DFT results

## GeSiN2O (space group #4)
PBE+U results
remark: doubtful
reciprocal of the direction-averaged inverse hole effective mass: 8.359 m₀

## Ag3CuCl2Br2 (space group R-3m)
LDA results
remark: doubtful
reciprocal of the direction-averaged inverse hole effective mass: 0.918 m₀

## AlGe2TaO6 (space group #225), P = 7.5 GPa
r2SCAN+rVV10 results
reciprocal of the direction-averaged inverse hole effective mass: 0.419 m₀

## Ti2HfSiO8 (space group #12), +1% (001) biaxial strain
PBE results
reciprocal of the direction-averaged inverse hole effective mass: 2.382 m₀
strain energy E_s: 2.249 meV/atom
average in-plane normal stress (+ tensile, − compressive): 3.575 GPa